At the HSE06 level, Li₂SiS₃ (Cc) shows a calculated VBM–CBM gap of 4.33 eV.